crystal & symmetry & method & E_form [eV per atom] \\
\hline
Th2Pt2In & P4/mbm & DFT (PBE) & -1.10 \\